Simulation summary

compound; space group; system; functional; remark; association energy (energy released on pairing) for (Mg_Hf-H_i)⁺ from Mg_Hf⁰ + H_i⁺ [eV]
o-hafnia; Pca21, no. 29; Mg at the Hf position next to H at an interstitial site; HSE06 hybrid DFT; "the host may rearrange around Mg_Hf–H_i(+1); the host may rearrange around Mg_Hf(0)"; 0.67